Computed values

crystal; system; functional; remark; result
freestanding (101)-oriented tetragonal ZrO2 (P42/nmc) thin film with a thickness of 6 cation layers; indexed on a 3.6 × 3.6 × 5.2 Å cell, with 2 H2O taken up on each face, doped with 2 Gd for Zr and 1 O vacancy per 45 Å² cell, dopants in the outermost cation layer; r²SCAN on r²SCAN+rVV10 geometries; not checked against measurements; solution energy (taking up bixbyite Gd2O3 and giving off monoclinic ZrO2) -0.660 eV per Gd
freestanding (111)-oriented monoclinic HfO2 (P21/c) thin film with a thickness of 6 cation layers; adsorbate-free, 2 Gd substituted for Hf and 1 O removed per 49 Å² cell, Gd one cation layer below the outermost; LDA on r²SCAN+rVV10 geometries; not checked against measurements; "solution energy (taking up bixbyite Gd2O3 and giving off monoclinic HfO2) 0.104 eV per Gd; change on doping in the vacuum-level step (face near the dopants minus far face) -0.74 eV"